r²SCAN+rVV10 predicts that a surface Hf atom (bonded to 6 O, and to Cl of the adsorbate; 1.3 Å below the adsorbate-free surface's top heavy atom; one of 4 alike) beside reacted SiMeCl3 (split into CH3Cl2Si (on Hf and O) and Cl (on Hf)) on bare monoclinic HfO2(-111) (coverage 0.76 per nm²) (remark: other products may be lower) has a minimum Hf–O bond length of 2.05 Å, a largest bond length d(Hf–O) of 2.19 Å and a hafnium–chlorine bond distance to the adsorbate of 2.61 Å.